Computed values

r²SCAN+U run on Ti5IrO12 (F222, no. 22) finished: average volume per atom = 11.6 Å³/atom
HSE run on BaGe2O5 (Cmce, no. 64) finished: calculated direct band gap = 3.91 eV, bandgap calculated with spin–orbit coupling (SOC) = 3.91 eV